DFT results

The La_Hf–C_O complex in baddeleyite-type hafnium dioxide (on the O site with 4 Hf neighbours at a mean 2.20 Å, net spin 1 μB at charge 0 and 0 μB at charge -1) was studied in HISS (remark: the host also self-traps holes; such values missed their lab check), where its Eem for hole capture at q = -1 (vertical, if radiative) equals 2.65 eV and its vertical excitation energy from the VBM to the defect level, initial charge state 0 equals 5.06 eV.

The V_O–Sn_Ga complex in monoclinic gallia (on the Ga site with 4 O neighbours at a mean 1.84 Å and the O site with 3 Ga neighbours at a mean 1.91 Å, net spin 1 μB at charge +2 and 0 μB at charge +1, in a metastable form at charge +2) was studied in HSE06 (remark: one charge is never the lowest (negative U); the pair isn't bound at some charges; such energies were too low in their lab check), where its vertical emission energy for radiative capture of an electron by the defect in charge state +2 equals 2.04 eV and its vertical absorption energy for exciting an electron from the defect at charge +1 to the conduction band equals 4.02 eV.

Ni_Ti in anatase titania (I4₁/amd, tetragonal) (net spin 2 μB at charge +2 and 1 μB at charge +1) was studied in DD-r2SCAN (remark: the same atoms are lower as another defect; such values missed their lab check), where its vertical emission energy for radiative capture of an electron by the defect in charge state +2 equals 1.95 eV.

Cl on C's site next to vanadium (V, which isn't a vacancy) on Si's site in 4H-SiC (P63mc) (on the hexagonal site of C and the hexagonal site of Si, net spin 2 μB at charge 0 and 3 μB at charge -1, in a metastable form at charge 0) was studied in HISS (remark: the spin is unsure; depends on the cell's size; such values missed their lab check), where its vertical emission energy for radiative capture of an electron by the defect in charge state 0 equals 0.07 eV, its vertical absorption energy for exciting an electron from the defect at charge -1 to the conduction band equals 1.08 eV, its Eem for hole capture at q = -1 (vertical, if radiative) equals 2.60 eV and its vertical excitation energy from the VBM to the defect level, initial charge state 0 equals 3.61 eV.

Within r²SCAN, the Fᵢ–Ge_Si complex in diamond cubic elemental silicon (net spin 1 μB at charge 0 and 0 μB at charge -1, in a metastable form at charge -1) (remark: one charge is never the lowest (negative U); it has rearranged away from the named sites; the pair isn't bound at some charges; one charge would lose its carrier to a band; such energies were too low in their lab check) is found to have an Eem for hole capture at q = -1 (vertical, if radiative) of 0.77 eV.

Within DD-r2SCAN, C on O's site next to interstitial H in HfZrO4 (Pc) (on the O site with 1 Hf + 2 Zr neighbours at a mean 2.11 Å, net spin 0 μB at charge +1 and 1 μB at charge 0) (remark: a lower electronic state was found; one charge is never the lowest (negative U); the host also self-traps holes; such values missed their lab check) is found to have an Eem for hole capture at q = 0 (vertical, if radiative) of 0.91 eV.

Within DD-r2SCAN, Sr_Zr in baddeleyite (zirconium oxide) (net spin 1 μB at charge +1 and 0 μB at charge 0) (remark: the same atoms are lower as another defect; such values missed their lab check) is found to have a vertical emission energy for radiative capture of an electron by the defect in charge state +1 of 3.39 eV.

Within HISS, Cr_Al in wurtzite aluminium nitride (net spin 2 μB at charge +1 and 3 μB at charge 0) (remark: such values missed their lab check) is found to have a vertical emission energy for radiative capture of an electron by the defect in charge state +1 of 3.02 eV, a vertical absorption energy for exciting an electron from the defect at charge 0 to the conduction band of 4.99 eV, an Eem for hole capture at q = 0 (vertical, if radiative) of 1.63 eV and a vertical excitation energy from the VBM to the defect level, initial charge state +1 of 3.60 eV.

The Ti_Si–C_Si complex in β-trisilicon tetranitride (net spin 0 μB at charge -2 and 1 μB at charge -3, in a metastable form at charge -2) was studied in DD-r2SCAN (remark: it has rearranged away from the named sites; such values missed their lab check), where its vertical emission energy for radiative capture of an electron by the defect in charge state -2 equals 1.33 eV, its vertical absorption energy for exciting an electron from the defect at charge -3 to the conduction band equals 2.83 eV, its Eem for hole capture at q = -3 (vertical, if radiative) equals 4.12 eV and its vertical excitation energy from the VBM to the defect level, initial charge state -2 equals 5.62 eV.

Within HISS, Hg on Al's site in alpha-Al2O3 (R-3c) (net spin 1 μB at charge +2 and 2 μB at charge +1) (remark: such values missed their lab check) is found to have a vertical emission energy for radiative capture of an electron by the defect in charge state +2 of 7.44 eV and a vertical excitation energy from the VBM to the defect level, initial charge state +2 of 2.00 eV.

Within DD-r2SCAN, C_O in hexagonal lanthanum(III) oxide (net spin 1 μB at charge +5 and 0 μB at charge +4, in a metastable form at charge +4) (remark: one charge is never the lowest (negative U); an unsure charge correction; such values missed their lab check) is found to have a vertical emission energy for radiative capture of an electron by the defect in charge state +5 of 1.51 eV and a vertical absorption energy for exciting an electron from the defect at charge +4 to the conduction band of 4.74 eV.